DFT results

Calculations on [Cu(C3H5O3)(H2O)2] dissolved in water (T-shaped, singlet, ligand bound by 1 carboxyl O, protonated at alcohol O; ligand, in any protonation state: L-lactate) with B3LYP-D4/C-PCM with 12 explicit outer waters yield an average distance from copper to the coordinated carboxyl oxygen of 1.946 Å, an average Cu–O distance to the coordinated water molecules of 2.111 Å, a total number of HBs donated to the outer solvating waters of 4 and a number of hydrogen bonds donated to the solute by outer-shell water molecules of 6.